ωB97X-D3(BJ) gives the gas-phase protonolysis TS for AlH(CH3)2 + CH3CH2OH → AlH(CH3CH2O)(CH3) + CH4 (on the singlet potential energy surface) an Al-C distance (breaking bond) of 2.13 angstrom, a MBO of the breaking Al–C bond of 0.66, a H-O distance (breaking bond) of 1.20 angstrom, a MBO of the breaking H–O bond of 0.46, a distance between the Al and O atoms of the bond being made of 1.87 angstrom and a Mayer bond order of the developing aluminum–oxygen bond of 0.61.
ωB97X-D3(BJ) predicts that the gas-phase protonolysis TS for AlH(C2H5)2 + H2 → AlH2(C2H5) + C2H6 (on the singlet potential energy surface) has an Al-C distance (breaking bond) of 2.13 angstrom, a MBO of the breaking Al–C bond of 0.65, a hydrogen–hydrogen separation in the breaking bond of 1.04 angstrom, a MBO of the breaking H–H bond of 0.41, a distance between the Al and H atoms of the bond being made of 1.76 angstrom and a Mayer bond order of the developing aluminum–hydrogen bond of 0.47.
ωB97X-D3(BJ) gives the post-reaction complex of the ligand exchange Al(CH3)2Cl + SnCl4 → Al(CH3)Cl2 + Sn(CH3)Cl3 in the gas phase (in the singlet electronic state) an Al-C internuclear distance for the bond broken in going from reactants to products of 4.02 angstrom, an Al-C Mayer bond order (bond broken by the reaction) of 0.00, a Sn-Cl internuclear distance for the bond broken in going from reactants to products of 3.02 angstrom, a Sn-Cl Mayer bond order (bond broken by the reaction) of 0.23, a separation of the aluminum and chlorine atoms between which the reaction forms a bond of 2.16 angstrom and an Al–Cl Mayer BO (bond made in the reaction) of 0.93.